zinc-blende GeSi (space group No. 216), point defect Fe_{Si} by DD-RSH-CAM (remark: less sure for a partly filled d or f shell; this method missed its lab check) → (1−/0) defect level above the top of the valence band 0.49 eV, (1−/0) defect level below the bottom of the conduction band 0.52 eV
Hf-site Sn in free-standing 1T-HfS2 single layer by dielectric-dependent range-separated hybrid r2SCAN (remark: such values missed their lab check) → (1−/0) defect level above the top of the valence band 2.31 eV, (1−/0) defect level below the bottom of the conduction band 0.75 eV, defect level ε(0/-1) with respect to the vacuum level -5.19 eV, (2−/1−) defect level above the top of the valence band 2.69 eV, (2−/1−) defect level below the bottom of the conduction band 0.37 eV, defect level ε(-1/-2) with respect to the vacuum level -4.81 eV
B4 zinc(II) oxide, point defect Mn_{Zn}, ground-state configuration in each charge state by DD-r2SCAN (remark: not checked against measurements) → (1+/2+) defect level above the top of the valence band 0.37 eV, dε(+2/+1)/dP, referenced to the VBM -17 meV/GPa, pressure coefficient of E_C − ε(+2/+1) 33 meV/GPa
extra Ru atom in H-free amorphous silicon oxycarbide with 9% C, mean of per-cell minimum-energy sites by r2SCAN+rVV10 on r2SCAN geometries (remark: not checked against measurements; the glass is a bond-switching model; inside a band) → (2+/3+) defect level above the top of the valence band -0.40 eV
nitrogen incorporated in place of oxygen in an amorphous InGaZnO4 network quenched at 270 kelvin per picosecond, original local environment of the O site: 1 Ga at 1.90 Å, 2 Zn at 1.98 and 2.05 Å, 1 In at 2.19 Å by DFT (r2SCAN) (remark: a learned potential made the glass; not checked against measurements, and a related check on crystals missed; one site in one model) → (1−/1+) defect level above the top of the valence band 0.89 eV
Cl on S's site in free-standing monolayer SnS (puckered) by dielectric-dependent range-separated hybrid r2SCAN (remark: such values missed their lab check) → (1−/1+) defect level above the top of the valence band 2.24 eV, (1−/1+) defect level below the bottom of the conduction band 0.84 eV, defect level ε(+1/-1) with respect to the vacuum level -3.43 eV
α-arsenic(III) selenide, point defect Ge_{Se}, 4e Wyckoff site, 2 As neighbours, mean distance 2.43 Å by r2SCAN+rVV10 with HSE06 band edges → (0/2+) defect level above the top of the valence band 0.50 eV, (0/2+) defect level below the bottom of the conduction band 1.49 eV, (1−/0) defect level above the top of the valence band 1.14 eV, (1−/0) defect level below the bottom of the conduction band 0.86 eV, (2−/1−) defect level above the top of the valence band 1.40 eV, (2−/1−) defect level below the bottom of the conduction band 0.60 eV
LiNbO3-type lithium metatantalate, point defect Ti_{i} by G0W0 from r2SCAN + r2SCAN relaxation energies (remark: a lower state may be missing; the guest may have taken a host atom's site; less sure for a partly filled d or f shell; the host's gap is unsure; not converged with the cell's size; not checked against measurements) → (3+/4+) defect level above the top of the valence band 3.99 eV
an extra Cu atom in amorphous La2O3, mean over cells' lowest sites by HSE06 on r2SCAN geometries (remark: not checked against measurements; a learned potential made the glass) → (1+/2+) defect level above the top of the valence band 1.13 eV
bixbyite indium sesquioxide (space group No. 206), point defect C_{In}, 24d site, 6-fold O coordination, mean distance 2.19 Å by HSE06 + a hydrogenic model with r2SCAN's band mass (remark: the host's gap may be too narrow; this method missed its lab check) → (0/1+) defect level above the top of the valence band 2.58 eV, (0/1+) defect level below the bottom of the conduction band 0.03 eV
W interstitial impurity inside a free-standing trigonal-prismatic (2H) WSe2 monolayer by r2SCAN+rVV10 (remark: such values missed their lab check) → (1+/2+) defect level above the top of the valence band -0.42 eV, (1+/2+) defect level below the bottom of the conduction band 2.12 eV, defect level ε(+2/+1) with respect to the vacuum level -5.76 eV
β-trisilicon tetranitride, point defect N_{Si}, M_tot = 1 μ_B at q = 0, M_tot = 0 μ_B at q = -1, metastable state at q = -1 by hybrid DFT (HSE06) → (1−/0) defect level above the top of the valence band 2.33 eV, (1−/0) defect level below the bottom of the conduction band 3.44 eV